Calculated properties

Formula  Space group  System  Method  Remark  N↑ − N↓ summed over all Hf atoms [electrons]  N↑ − N↓ summed over all Nb atoms [electrons]  N↑ − N↓ summed over all O atoms [electrons]  N↑ − N↓ summed over all Si atoms [electrons]
monoclinic HfO2  P21/c  Nb on Hf's site next to Si on Hf's site, charge -2, spin 1/2, about C1 symmetry  r2SCAN on HSE06 geometries  may be spin-contaminated  0.05  1.45  0.09  -0.60